r2SCAN+rVV10 with HSE06 band edges run on copper gallium aluminum telluride (Cu2GaAlTe4) (I-4, #82), nitrogen-on-tellurium substitution, defect formation energy minimized over growth conditions finished: formation energy (charge 0, Fermi level at VBM) = 3.64 eV, formation energy (charge -1, Fermi level at VBM) = 3.68 eV
r2SCAN+rVV10 with HSE06 band edges run on Y-Au-Bi compound Y3Au3Bi4 (I-43d, #220), iron-on-yttrium substitution, defect formation energy minimized over growth conditions finished: formation energy (charge 0, Fermi level at VBM) = 2.78 eV, formation energy (charge -1, Fermi level at VBM) = 2.80 eV, formation energy (charge -2, Fermi level at VBM) = 3.35 eV, formation energy (charge -3, Fermi level at VBM) = 4.64 eV
r2SCAN+rVV10 with HSE06 band edges run on strontium arsenide (Sr3As4) (Fdd2, #43), nitrogen-on-arsenic substitution, 16b lattice site, (x, y, z) = (0.09, 0.33, 0.48), growth limit where this defect forms most easily finished: formation energy (charge +1, Fermi level at VBM) = 2.18 eV, formation energy (charge 0, Fermi level at VBM) = 2.41 eV, formation energy (charge -1, Fermi level at VBM) = 4.46 eV, formation energy (charge -2, Fermi level at VBM) = 5.66 eV
r2SCAN+rVV10 with HSE06 band edges run on magnesium cadmium zinc selenide (Mg2CdZnSe4) (I-42m, #121), nitrogen-on-selenium substitution, defect formation energy minimized over growth conditions finished: formation energy (charge +2, Fermi level at VBM) = 2.88 eV, formation energy (charge +1, Fermi level at VBM) = 2.77 eV, formation energy (charge 0, Fermi level at VBM) = 3.04 eV, formation energy (charge -1, Fermi level at VBM) = 3.58 eV
r2SCAN with HSE06 band edges run on strontium tin oxide (Sr6SnO8) (Fm-3m, #225), fluorine-on-oxygen substitution, Wyckoff 24e, fractional coordinates (0.21, 0, 0), defect formation energy minimized over allowed chemical potentials finished: formation energy (charge +1, Fermi level at VBM) = -2.44 eV, formation energy (charge -1, Fermi level at VBM) = 4.85 eV
r2SCAN+rVV10 with HSE06 band edges run on CdIn4P4Se (R3m), Y on Cd's site, in the growth that favours it most finished: formation energy (charge +1, Fermi level at VBM) = 0.36 eV, formation energy (charge 0, Fermi level at VBM) = 1.60 eV
r2SCAN with HSE06 band edges run on sodium platinum hydride (Na2PtH6) (Fm-3m, #225), strontium-on-sodium substitution, in equilibrium with the host's decomposition products finished: formation energy (charge +1, Fermi level at VBM) = -3.40 eV, formation energy (charge 0, Fermi level at VBM) = 1.07 eV
r2SCAN with HSE06 band edges run on Mg2GeO4 (Fd-3m, #227), fluorine-on-oxygen substitution, defect formation energy minimized over growth conditions finished: formation energy (charge +1, Fermi level at VBM) = -2.08 eV, formation energy (charge 0, Fermi level at VBM) = 1.92 eV, formation energy (charge -1, Fermi level at VBM) = 6.56 eV